Task: estimate the PBEsol on r2SCAN geometries result for the recoil ejection of Hf from the surface of S-substituted reconstructed clean monoclinic HfO2(001), with 8.5 S per nm² on O sites (Hf pushed directly away from the surface along its normal, 2 Hf-O and 4 Hf-S bonds holding it, 1.38 Å beneath the uppermost atom, 1.06 nm² cell at 0 K) (remark: not checked against measurements).
Answer: energy cost of removing a neutral hafnium atom with all atomic positions fixed 18.08 eV

Task: estimate the r2SCAN result for the recoil ejection of Al from the surface of (111)-oriented aluminum with 3.6 × 10¹⁴ oxygen atoms/cm² added to its bare surface (Al kicked along the outward surface normal, bonded to the surface by 6 Al-Al and 2 Al-O bonds, 0.61 Å beneath the topmost atom, 0.83 nm² supercell, T = 0 K) (remark: this method missed its lab check on differences between elements' cohesive energies).
Answer: energy cost of removing a neutral aluminum atom with all atomic positions fixed 6.25 eV

Q: What does r2SCAN give for the recoil ejection of H from the surface of OH/H co-terminated Si(100)-(2×1), one of each per dimer, OH aligned on one side of the row (H atom 0.64 Å below the topmost atom, with 1 H-Si bond to the surface, recoil along the outward surface normal, 1.18 nm² cell, 0 K) (remark: this method missed its lab check on differences between elements' cohesive energies)?
A: The energy cost of removing a neutral hydrogen atom with all atomic positions fixed is 3.49 eV.

Task: estimate the r2SCAN+rVV10 on r2SCAN geometries result for the recoil ejection of H from the surface of a-SiO2 with free OH (reconstructed) + 2.8 HCl nm⁻² (kick along the outward normal to the H atom and not to its ligands, which has 1 H-Cl bond to the surface or its ligands and lies 0.90 Å below the highest atom, 1.45 nm² cell at 0 K) (remark: not checked against measurements; a learned potential made the glass).
Answer: energy cost of removing a neutral hydrogen atom with all atomic positions fixed 4.68 eV